amorphous gallium zinc oxide with an atomic Ga:Zn ratio of 2:1, Zn atom (neighbours O at 1.93, 1.94, 2.21 and 2.34 Å; H at 1.75 Å; nearest metal Ga at 2.85 Å; 1.75 Å from the defect) at an O vacancy holding two H (charge +1; as H2; the missing O was bonded to 2 Ga and 2 Zn; nearest metals Ga at 2.2 Å, Ga at 2.3 Å, Zn at 2.3 Å, Zn at 2.4 Å and Zn at 3.4 Å)
functional: HSE06 on r2SCAN geometries
remark: not checked against measurements; a learned potential made the glass; the isotropic part lacks core polarization; this form is never the stable one in HSE06
A$_{iso}$(⁶⁷Zn): 178 MHz
principal ⁶⁷Zn hyperfine coupling constant of smallest magnitude: 169 MHz
⁶⁷Zn HFC tensor principal value of intermediate magnitude: 173 MHz
principal ⁶⁷Zn hyperfine coupling constant of largest magnitude: 192 MHz

amorphous indium zinc oxide with an atomic In:Zn ratio of 1:5, Zn atom (neighbours O at 1.86, 1.94 and 1.98 Å; nearest metal Zn at 2.62 Å; 2.21 Å from the defect) at an O vacancy with one H 2.7 Å away (charge 0; as H on metal; the missing O was bonded to 1 In and 2 Zn; the metals nearest to the vacant site are In at 1.7 Å, Zn at 2.2 Å, Zn at 2.5 Å, Zn at 2.6 Å and Zn at 3.1 Å)
functional: r²SCAN
remark: not checked against measurements; a learned potential made the glass; the isotropic part lacks core polarization; this form is never the stable one in HSE06
A$_{iso}$(⁶⁷Zn): 5.7 MHz
principal ⁶⁷Zn hyperfine coupling constant of smallest magnitude: -1.5 MHz
⁶⁷Zn HFC tensor principal value of intermediate magnitude: 1.8 MHz
principal ⁶⁷Zn hyperfine coupling constant of largest magnitude: 17.0 MHz